Calculated properties

1. HfLi2TeO6 (R3): r2SCAN + SOC valence-band spin-splitting energy 6 meV, conduction-band spin splitting 0.00 meV
2. C10H18O5 (C2): r2SCAN + SOC valence-band spin-splitting energy 1 meV, conduction-band spin splitting 0.00 meV
3. RbCdCO3F (P-6c2): r2SCAN + SOC valence-band spin-splitting energy 0.00 meV, conduction-band spin splitting 0.00 meV
4. Ba3SbBO3 (P63/mmc): r2SCAN + SOC valence-band spin-splitting energy 0.00 meV, spin-splitting parameter α of the valence band 0.00 eV Å, conduction-band spin splitting 0.00 meV, SOC-induced spin-splitting parameter α (conduction band) 0.00 eV Å
5. LaLi2NaBr6 (R3): r2SCAN + SOC valence-band spin-splitting energy 4 meV, spin-splitting parameter α of the valence band 0.08 eV Å, conduction-band spin splitting 10 meV
6. SnPbH2Cl8 (C2/m): r2SCAN + SOC valence-band spin-splitting energy 0.00 meV, spin-splitting parameter α of the valence band 0.00 eV Å, conduction-band spin splitting 0.00 meV, SOC-induced spin-splitting parameter α (conduction band) 0.00 eV Å
7. K2CdZr(C2O4)4·8H2O (I-4): r2SCAN + SOC valence-band spin-splitting energy 0.00 meV, conduction-band spin splitting 0.00 meV
8. Ag3YS3 (R-3): r2SCAN + SOC valence-band spin-splitting energy 0.00 meV, spin-splitting parameter α of the valence band 0.00 eV Å, conduction-band spin splitting 0.00 meV, SOC-induced spin-splitting parameter α (conduction band) 0.00 eV Å
9. CsCdIBr2 (P21/m): r2SCAN + SOC valence-band spin-splitting energy 0.00 meV, spin-splitting parameter α of the valence band 0.00 eV Å, conduction-band spin splitting 0.00 meV, SOC-induced spin-splitting parameter α (conduction band) 0.00 eV Å
10. Bi2NaSb3O11 (Pn-3): r2SCAN + SOC valence-band spin-splitting energy 0.00 meV, spin-splitting parameter α of the valence band 0.00 eV Å, conduction-band spin splitting 0.00 meV, SOC-induced spin-splitting parameter α (conduction band) 0.00 eV Å
11. Mg2BaCs3H9 (P-3m1): r2SCAN + SOC valence-band spin-splitting energy 0.00 meV, spin-splitting parameter α of the valence band 0.00 eV Å, conduction-band spin splitting 0.00 meV, SOC-induced spin-splitting parameter α (conduction band) 0.00 eV Å
12. In2Se2S (I4_1md): r2SCAN + SOC valence-band spin-splitting energy 0.00 meV, conduction-band spin splitting 2 meV, SOC-induced spin-splitting parameter α (conduction band) 0.19 eV Å